Simulation summary

formula	symmetry	method	shear elastic modulus [GPa]	Young's modulus E [GPa]
Co3Ta4Se12	P-1	r2SCAN+rVV10	20	51
thallous chromate	Pnma	r2SCAN+rVV10	12	32
La6Fe9Al5	I4/mcm	r2SCAN	30	76
Lu12Ta3WO28	P1	r2SCAN	70	182
NbCoRu	Imma	r2SCAN	81	218
Ce3HgO	Pm-3m	r2SCAN+rVV10	37	94
platinum digermanide	Fm-3m	r2SCAN	12	34
ZrNiAl	P-62m	r2SCAN+rVV10	80	203